Simulation summary

| formula | space group | method | V/N [Å³/atom] |
|---|---|---|---|
| MgZrAgIn | Pmmm, orthorhombic | DFT (r2SCAN) | 21 |
| Er(IO3)3 | P21/c, monoclinic | DFT (r2SCAN) | 15 |
| Y2AlGe | Amm2, orthorhombic | DFT (r2SCAN) | 24 |
| La6Ru2Pd | C2/m, monoclinic | DFT (r2SCAN) | 32 |
| NaCoRuCl6 | C2, monoclinic | r2SCAN+U | 23 |
| Li2CdZrF8 | I-4, tetragonal | DFT (r2SCAN) | 11 |
| Sr2W2N5 | C2/m, monoclinic | DFT (r2SCAN) | 16 |
| cesium heptafluorotungstate(VI) (CsWF7) | Pa-3, cubic | DFT (r2SCAN) | 17 |
| RbUO3Br | P21/m, monoclinic | DFT (r2SCAN) | 22 |
| Ru3Rh2Pt | C2/m, monoclinic | DFT (r2SCAN) | 14 |
| Ti2Ni4GaAl | P4/mmm, tetragonal | DFT (r2SCAN) | 12 |
| Mn3Fe | P4/mmm | DFT (r2SCAN) | 14 |
| Ti2Pd2Pt5 | C2/m | DFT (r2SCAN) | 15 |
| KPaS3 | R-3, rhombohedral | r2SCAN+rVV10 | 30 |
| LaGaF6 | Fm-3m | DFT (r2SCAN) | 19 |
| RbCrW2O8 | P-3m1, trigonal | r2SCAN+U | 17 |